DFT results

Q: What does r2SCAN+rVV10 give for the reaction GeH4(g) → GeH3* + H* (dissociative adsorption; GeH3 goes to the C atom and H to the Si atom) at two bonded surface atoms (bare Si and bare C) on otherwise hydrogen-terminated 4H-SiC(11-20) surface (in-plane supercell area of 1.07 nm²)?
A: The length of the new Ge-C bond in the product is 2.01 Å and the length of the new H-Si bond in the product is 1.49 Å.